Computed values

[Boltzmann equation in r2SCAN] monoclinic Sc₄Te₅Se [No. 12] (remark: without scattering by electrons): max-to-min anisotropy ratio of the phonon thermal conductivity at room temperature from r²SCAN BTE calculations = 2.45, smallest eigenvalue of the κL tensor at room temperature (r2SCAN-BTE) = 1.39 W m⁻¹ K⁻¹, mean phonon thermal conductivity at room temperature calculated with the r2SCAN functional = 2.27 W m⁻¹ K⁻¹